Simulation summary

Task: estimate the HSE06 on r2SCAN geometries result for a Zn atom (neighbours O at 1.90, 1.98, 2.02 and 2.06 Å; nearest metal Zn at 3.05 Å; 2.55 Å from the defect) at interstitial H (charge +1; as a hydroxyl; nearest metals Zn at 2.5 Å, Zn at 2.6 Å, In at 2.8 Å, Zn at 2.8 Å and Zn at 2.9 Å) in non-crystalline In–Ga–Zn oxide with [In]:[Ga]:[Zn] = 1:1:2 (remark: such values missed their lab check; a learned potential made the glass; the sign means little, as η is near 1).
Answer: nuclear quadrupole coupling constant C_Q of ⁶⁷Zn 16.3 MHz and quadrupole asymmetry parameter η 0.94